formula & symmetry & method & volume [Å³/atom] \\
\hline
tetragonal Be$_5$Pt$_2$Ir$_2$ & I4/mmm & r2SCAN+rVV10 & 11 \\
tetragonal Bi$_2$Na & P4/mmm & r2SCAN+rVV10 & 30 \\
cubic BeCuLi$_2$ & F$\bar{4}$3m & DFT (r2SCAN) & 12 \\
MgZnTh2N4 & Pmc21 & DFT (r2SCAN) & 14 \\
tetragonal indium arsenate (InAsO$_4$) & I$\bar{4}$ & r2SCAN+rVV10 & 17 \\
hexagonal NaRbTe & P6$_3$/mmc & HSE06+D3 & 32 \\
cubic HgAcLi$_{12}$ & Fm$\bar{3}$c & DFT (r2SCAN) & 22 \\
triclinic PdK$_2$H$_8$F$_{12}$ & P$\bar{1}$ & r2SCAN+rVV10 & 12 \\
monoclinic ordered BiBr$_{0.5}$Cl$_{2.5}$ & C2/m & r2SCAN+D4 & 31 \\
monoclinic ScTeCl & C2/m & r2SCAN+rVV10 & 29 \\
α-ThSi2-type LaSi2 & I41/amd & DFT (r2SCAN) & 22 \\
monoclinic BeHgCl$_3$ & C2/m & r2SCAN+rVV10 & 24 \\